indium aluminum oxide (InAlO3) (R32), under uniaxial strain of +1.5% in the [1-100] direction by DFT (LDA) -> strain energy 1.917 meV atom⁻¹, stress along the uniaxial loading direction (positive for tension) 3.923 GPa
Cu-Co compound Cu3Co (Fm-3m) by DFT (PBE) (remark: not the ground state) -> formation energy per atom 0.21 eV/atom